According to DFT (r2SCAN), the (111) surface of FeSi-type OsSi (P213) (ending in half a plane of Os over 3 Si) has a work function of 4.7 eV. At the r2SCAN+rVV10 level, In1 Li1 Mg2 Se4 (Pmn2₁) shows an energy above hull of 13 meV/atom, a cohesive energy of 3.58 eV/atom and a density of 3.88 g/cm³. According to DFT (r2SCAN), the SrMg₂ Laves phase(10-11) surface (outermost layer 2 Mg, subsurface Mg) has a work function of 3.5 eV. At the hybrid DFT (HSE06) level, molybdenum at an interstitial site in gallium nitride (remark: further charges may be stable) shows a transition level above valence band (+4/+3) of 0.72 eV, a transition level below conduction band (+4/+3) of 2.48 eV, a transition level above valence band (+3/+2) of 1.58 eV, a transition level below conduction band (+3/+2) of 1.61 eV, a transition level above valence band (+2/+1) of 2.47 eV and a transition level below conduction band (+2/+1) of 0.72 eV. According to r2SCAN+rVV10, Li1 Sc1 Sr1 Te3 (P2₁/m) has a nearest neighbours (Li–Te) of 2.69 Å, a nearest neighbours (Sc–Te) of 2.92 Å and a nearest neighbours (Sr–Te) of 3.32 Å. At the DFT (r2SCAN) level, the Ba1 Pt1(10-11) surface (P6₃/mmc) (outermost layer a half-occupied layer of Pt, subsurface Ba) shows a work function of 2.7 eV. At the hybrid DFT (HSE06) level, the vacancy-magnesium pair (V(O)–Mg(Zr)) in m-zirconia shows a metastable transition level above valence band (+1/0) of 0.76 eV and a metastable transition level below conduction band (+1/0) of 4.45 eV. According to hybrid DFT (HSE06), antisite selenium on the germanium sublattice in Ge1 Se4 Sr2 (Ama2) (remark: further charges may be stable) has a transition level above valence band (+2/0) of 1.02 eV, a transition level below conduction band (+2/0) of 1.69 eV, a transition level above valence band (0/-2) of 1.83 eV and a transition level below conduction band (0/-2) of 0.87 eV. According to r2SCAN+rVV10, Cu1 O2 Rb1 Tl2 (Pnnm) has a calculated band gap of 0.5 eV. At the hybrid DFT (HSE06) level, Mg vacancy in MgSiP2 (Pna21) (remark: further charges may be stable) shows a transition level above valence band (+2/0) of 0.58 eV, a transition level below conduction band (+2/0) of 1.97 eV, a transition level above valence band (0/-1) of 0.63 eV, a transition level below conduction band (0/-1) of 1.92 eV, a transition level above valence band (-1/-2) of 1.07 eV and a transition level below conduction band (-1/-2) of 1.48 eV. According to hybrid DFT (HSE06), nitrogen on the sulfur site in cubic cadmium sulfide (F-43m) has a transition level above valence band (+3/+2) of 0.27 eV, a transition level below conduction band (+3/+2) of 1.84 eV, a transition level above valence band (0/-1) of 0.65 eV and a transition level below conduction band (0/-1) of 1.46 eV. According to r2SCAN with HSE06 band edges, interstitial F in Ba2WO3F4 (Cc) (in the growth that favours it most) has a formation energy with Fermi level in mid gap of 1.83 eV.